Simulation summary

Compound; Space group; Functional; Result
MoW3Sb6; Cm; r²SCAN; "mean distance from Mo to its 8 nearest neighbours 2.796 Å; mean distance from W to its 8 nearest neighbours 2.804 Å"
InMo3Cr2V6; Immm, #71; r²SCAN; mean distance from Mo to its 8 nearest neighbours 2.635 Å
WMo7Ta; Imm2, #44; r²SCAN; mean distance from Mo to its 8 nearest neighbours 2.743 Å
Mo8Nb2Ta; C2/m, #12; r²SCAN; mean distance from Mo to its 8 nearest neighbours 2.755 Å